| compound | space group | system | theory | remark | result |
|---|---|---|---|---|---|
| Si0.5Ge0.5(100)-(2×1), with one H on each dimer atom | - | etch step (*Ge)(*Si)Ge(OH)2 + H2O(g) + H2O(g) → (*Si)Ge(OH)3 + *GeH + H2O(g) (H2O breaking the Ge-Ge back bond, with a second H2O as the proton's relay; once the site has reacted with 1 H2O), at the Ge that starts bonded to O at 1.79, O at 1.80, Si at 2.40 and Ge at 2.44 Å, whose 2.44 Å bond breaks, 1.22 nm² cell | rev-vdW-DF2//r2SCAN+rVV10 | r2SCAN+rVV10 missed its lab check on barriers; one random arrangement of the alloy | activation barrier (from the adsorbed state) 2.19 eV; transition-state energy (relative to the separated reactants) 1.17 eV; reverse barrier (from the adsorbed products) 1.26 eV |
| α-cristobalite SiO2(101) with a single-silanol density of 4.9 nm⁻² | - | reaction O-As(NMe2)2* + H2O → O-As(NMe2)(OH)* + HNMe2 (co-reactant's ligand exchange; following O-H* + As(NMe2)3 → O-As(NMe2)2* + HNMe2; the grafted As is bonded to one O of the surface), periodic cell with a 1.63 nm² cross section | r2SCAN+rVV10 | - | highest occupied level of the slab (before the step, relative to vacuum) -5.48 eV; lowest unoccupied level of the slab (before the step, relative to vacuum) -1.14 eV; change in the cell's outward dipole (at the transition state, from the surface before the step) 0.07 e Å |
| excess Pt atom in non-crystalline Si2N2O | - | charge: 0, configurational average over supercells | PBEsol on r2SCAN geometries | not checked against measurements; a learned potential made the glass; the guest binds to a flaw of the glass in some cells | barrier to migrate 10 Å from its lowest site 2.97 eV |
| alpha-quartz germanium dioxide | #152 | P(Ge)-V(Ge), charge -1, atom: O with 1 P at 1.47 Å, 1.5 Å from the defect | HSE06 ΔSCF on r2SCAN geometries | such values missed their lab check | core-level O 1s binding-energy shift (relative to the perfect crystal) -2.08 eV |
| δ-ZnCl2 (100) slab | - | reaction Zn(PEt3)* + 2 Cl* → Zn vacancy + ZnCl2(PEt3)(g) at a top Zn atom (originally bonded to 4 Cl), lateral cell area of 1.82 nm² | r2SCAN+rVV10 | not checked against measurements | desorption energy of the etch product 2.57 eV |
| an In vacancy near the interface of Al2O3 on In-terminated InP(001) | - | 9.4 Å into the InP from interface 2, the lower cation-terminated (001) face of InP against Al2O3, at a site bonded to 4 P | DFT-HSE06 | one site in one model; shallow levels aren't counted; the defect moves or rebonds away from this site | stable charge with the Fermi level at the VBM of InP 1 e; stable charge with the Fermi level at the CBM of InP -3 e |
| MoC | P-6m2 | Ni on C's site, rich limits set by the pure elements or spontaneous vacancies, ignoring other compounds | optB86b-vdW on r2SCAN geometries | not checked against measurements | solution energy (Mo-rich, Ni from bulk Ni) 4.17 eV; solution energy (C-rich, Ni from bulk Ni) 4.62 eV |
| amorphous indium-gallium oxide (1:5 In:Ga) | - | O atom (bonded to 3 Ga; 3.26 Å from the defect) at interstitial H (charge +1; as a hydroxyl; nearest metals Ga at 2.3 Å, Ga at 2.6 Å, Ga at 2.8 Å, Ga at 2.8 Å and Ga at 2.8 Å) | DFT-r2SCAN | not checked against measurements; a learned potential made the glass; without the cell's charged background, about 0.2 eV higher per unit of positive charge; with the core hole its sign may differ | initial-state O 1s binding-energy shift (relative to its element's mean in the defect-free film) 0.59 eV; initial-state O 1s binding-energy shift (relative to the same atom without the defect) 0.19 eV |
| monoclinic hafnium oxide | - | C(O)-Li(i), charge 0, spin 1/2, on the O site with 4 Hf at a mean 2.20 Å, about C1 symmetry, nucleus: O with 3 Hf at 2.04 to 2.15 Å, 2.9 Å from the atom with the most spin | DD-PBE0 on HSE06 geometries | the sign means little, as η is near 1 | quadrupole coupling eQVzz/h of ¹⁷O -0.68 MHz |
| rock-salt TaC | Fm-3m | Co on Ta's site | DFT-PBEsol | not checked against measurements | change in formation energy at a hydrostatic volume change of -1.5% -85 meV; change in formation energy at a hydrostatic volume change of +1.5% 68 meV; change in formation energy at -1% strain under uniaxial stress along [100] -58 meV; change in formation energy at +1% strain under uniaxial stress along [100] 17 meV |
| amorphous In-Ga-Zn oxide (In:Ga:Zn = 1:2:1) | - | O atom (bonded to 2 Ga and 1 Zn; 3.04 Å from the defect) at interstitial H (charge -1; as H on metal; nearest metals Ga at 1.6 Å, In at 2.1 Å, Zn at 2.9 Å, Zn at 3.4 Å and Zn at 3.4 Å) | DFT-r2SCAN | such values missed their lab check; a learned potential made the glass; usually not the lowest form at this charge; includes a lasting rearrangement of the glass | quadrupole coupling C_Q of ¹⁷O 5.78 MHz; field-gradient asymmetry η 0.42 |
| clean AlN(10-10) with adsorbed Cl2 | - | molecular adsorption, coverage 1.08 nm⁻² | ωB97M-V//r2SCAN+rVV10 | not checked against measurements; at best metastable, as a reacted form is lower in r2SCAN+rVV10 | adsorption energy (negative if bound) -0.62 eV |
| Si(100)-(2×1), with one NH2 and one H on each dimer, and every NH2 on the same side of the row | - | band of the Hf-N stretch of NH bonded to Hf and Si (one mode per cell) at the reacting site after the step N-H* + Hf(NEtMe)4 → N-Hf(NEtMe)3* + HNEtMe, 1.2 nm² cell | r2SCAN+rVV10 | the product may have lower forms | harmonic wavenumber 467 cm-1; harmonic wavenumber with D in place of H 438 cm-1 |
| Al at the [1-10] Σ19 (331) symmetric tilt GB in fcc Cu | - | on Cu sites, solute coverage 3.59 atoms/nm² | PBEsol + Landauer transport | the same calculation in r2SCAN missed its lab check on pure metals' clean boundaries; may not be converged | specific resistance added to the clean boundary's 0.074 fΩ m²; specific resistance 0.326 fΩ m²; mean electron reflection probability 27.4 %; Landauer conductance per area 0.8396 ×10¹⁵ S/m² |
| cubic cobalt aluminide | #221 | [100] tensile deformation with full transverse and shear relaxation | RPBE | past the first instability in r2SCAN | true tensile stress (at 57.5% tensile strain) 39.7 GPa; true tensile stress (at 60% tensile strain) 39.8 GPa; true tensile stress (at 62.5% tensile strain) 39.7 GPa; true tensile stress (at 65% tensile strain) 39.4 GPa; true tensile stress (at 67.5% tensile strain) 38.9 GPa |
| gas-phase ligand exchange PtH(MeCp)(CH3)2 + SiH4 → PtH2(MeCp)(CH3) + SiH3CH3 | - | - | PBE0-D3(BJ) on a saddle from the learned potential OrbMol-v2 | not checked against measurements; DFT didn't confirm this saddle | transition-state electronic energy relative to the separated reactants (singlet path) 145.4 kJ/mol |
| tin replacing one silicon atom 0.5 Å beneath the C54-phase TiSi2(131) surface terminated by silicon and titanium | - | indexed with a < b < c | r2SCAN+rVV10 on rescaled rev-vdW-DF2 geometries | the same calculation in rev-vdW-DF2 missed its lab check on pure metals | substitution energy (Sn taken from solid α-Sn, Si returned to solid Si) 0.35 eV; segregation energy (from the like site 4.6 Å deep, negative if this site is favored) -1.00 eV |
| C interstitial near the Si(001) interface with Si4O5N2 | - | 0.7 Å into the Si from interface 2, bonded to 1 H + 3 Si at charge +2, bonded to 3 Si at charge -2 | DFT-HSE06 | one site in one model; the defect moves or rebonds away from this site; this method missed its lab check | transition level above valence band of amorphous Si4O5N2 (+1/0) 2.51 eV; transition level below conduction band of amorphous Si4O5N2 (+1/0) 3.49 eV |
| unfunctionalized GaN(10-10) | - | ordered monolayer of the carboxylic acid C3H6O2 (R-COOH → RCOO* + H*, R = ethyl, H* on a surface anion), packing density 4.06 molecules/nm², 2 per supercell | rev-vdW-DF2 | not checked against measurements | reaction energy per molecule (from the uncoated surface and the gas, negative if favourable) -3.22 eV; reaction energy per area (from the uncoated surface and the gas, negative if favourable) -13.1 eV/nm² |
| cubic titanium carbide | #225 | Bi diffusing by the vacancy mechanism, on the Ti sublattice, in a pair with one Ti vacancy | DFT-r2SCAN | - | Bader charge of Bi (in the lowest state) 0.63 e; magnetic moment of Bi (in the lowest state) 0 μB; relaxation volume (in the lowest state) 8.0 Å³; shortest Bi-C distance (in the lowest state) 2.35 Å; shortest Bi-Ti distance (in the lowest state) 3.01 Å |
| tetragonal (P42/nmc) ZrO2 with Ga on 6.25% of the cation sites and compensating vacancies on 1.56% of the O sites | - | clamped to the polar phase's (111) plane at -3% biaxial strain, in its own lowest orientation, one quasi-random Zr30Ga2O63 cell | DFT (LDA) | the same calculation in r2SCAN+rVV10 missed its lab check | energy relative to the antipolar Pbca film -71.5 meV per formula unit |
| sapphire (alumina) | - | Tc(Al), charge 0, spin 1, about C1 symmetry, nucleus: Al with 6 O at 1.85 to 1.96 Å, 2.84 Å from the atom with the most spin | DD-PBE0 on HSE06 geometries | - | quadrupole coupling eQVzz/h of ²⁷Al -1.87 MHz; net spin on the atom (in its Voronoi cell) 0.002 electrons |
| 3C-silicon carbide | - | O(C)-H(i), 3C polytype, charge +1, C2v symmetry, local vibrational mode: the highest of 3 | HSE06 at r2SCAN's lattice | - | harmonic wavenumber (90-site cell, one k-point) 1866 cm-1 |
| NO adsorbed on η2-CuAl(001) terminated by Al and Cu (axes b < c < a) | - | - | rev-vdW-DF2 | - | shortest bond from adsorbate N to surface Al 1.92 Å; shortest bond from adsorbate N to surface Cu 2.19 Å; shortest bond from adsorbate O to surface Al 1.84 Å; N-O bond length within the adsorbate 1.51 Å |
| Pt2Al3 | P-3m1 | free-standing 0.49 nm diameter [2-1-10] nanowire, 5 atoms per repeat, as Al3Pt2 | RPBE on rescaled r2SCAN geometries | partly reconstructed from the ideal cut | density of states at the Fermi level 0.347 states/(eV atom) |
| Ni at the Σ5 CSL twist boundary on the (001) plane of fcc Rh | - | on Rh sites, solute coverage 2.77 atoms/nm² | r2SCAN + Landauer transport | this method missed its lab check on pure metals' clean boundaries; what a magnetic solute adds depends strongly on the functional; the functionals differ on the solute's moment; may not be converged | specific resistance added to the clean boundary's 0.060 fΩ m²; specific resistance 0.458 fΩ m²; mean electron reflection probability 52.2 %; Landauer conductance per area 1.138 ×10¹⁵ S/m² |
| amorphous Ga2O3 | - | O atom (neighbours Ga at 1.85 Å (which has 4 O), Ga at 1.85 Å (4 O), Ga at 1.92 Å (3 O); 3.68 Å from the defect) at an O vacancy holding one H (charge 0; as H on metal; the missing O was bonded to 3 Ga; nearest metals Ga at 1.8 Å, Ga at 2.3 Å, Ga at 2.8 Å, Ga at 3.1 Å and Ga at 3.6 Å) | LAK on r2SCAN geometries | a learned potential made the glass; this form is never the stable one in HSE06 | net s spin on the atom (in its PAW sphere) 0.018 electrons; net p spin on the atom (in its PAW sphere) 0.053 electrons |
| zircon-type hafnium silicate | - | P(Si)-Si(Hf), charge state +1, Cs symmetry | RPBE at r2SCAN's lattice | the structure may be metastable in r2SCAN | mean distance from P to 4 O neighbours (for the defect's P) 1.545 Å |
| shorted ZnO thin-film capacitor (wurtzite structure, (0001) orientation) with WN(0001) electrodes terminated by tungsten | - | 8 cation planes thick, NiAs-type WN strained to fit the film, single domain, planes counted from the interface that the polarization points away from | r2SCAN+rVV10 | not checked against measurements; an interface reacted | density of states at the Fermi level in cation plane 1 0.14 per eV per cation; density of states at the Fermi level in cation plane 2 0.0072 per eV per cation; density of states at the Fermi level in cation plane 3 0.0030 per eV per cation; density of states at the Fermi level in cation plane 4 0.0047 per eV per cation; density of states at the Fermi level in cation plane 5 0.0090 per eV per cation; density of states at the Fermi level in cation plane 6 0.015 per eV per cation |
| diamond-cubic germanium | - | V(Ge)-H(i), at the measured lattice, charge -2, spin 1/2, about Cs symmetry, nucleus: Ge with 3 Ge at 2.47 to 2.54 Å and 1 H at 2.64 Å, with the most spin, mean of 2 alike | r2SCAN on HSE06 geometries | probably depends on the cell's size; sensitive to the k-mesh | net spin on the atom (in its Voronoi cell) 0.144 electrons |
| O(2×1)/Mo(110) with threefold-hollow adsorption at θ_O = 0.5 | - | surface O atom (bonded to 3 Mo, and to Si of the adsorbate; 0.2 Å above the adsorbate-free surface's top heavy atom) beside reacted SiH2(NHtBu)2 (split into C8H21N2Si (on O) and H (on Mo)), areal coverage of 0.55 per square nanometer | r2SCAN on r2SCAN+rVV10 geometries | other products may be lower | Bader charge of O (ground state) -1.42 e; Bader charge of O (with the core hole, counting its charge) -0.92 e |
| Hf0.5Zr0.5O2 (polar orthorhombic Pca2₁) doped with Ca on 6.25% of the cation sublattice and charge-balanced by vacancies on 3.12% of O sites | - | (111) thin film, +2% epitaxial strain, one Hf15Zr15Ca2O62 SQS supercell, lowest unconstrained path found for ferroelectric switching of 32 f.u. | DFT-PBEsol | not checked against measurements | switching barrier 24.7 meV per formula unit |